(2×1) Si(100) with Br on every dimer atom, one each, etch step (*Si)2(*SiBr)SiBr + Br2(g) → (*Si)(*SiBr)SiBr2 + *SiBr (Br2 breaking the Si-Si back bond), 1.18 nm² cell by RPBE//r2SCAN+rVV10 (remark: not checked against measurements) → adsorption energy before reaction (negative if bound) 0.14 eV, reaction energy (from the separated reactants to the product) 1.65 eV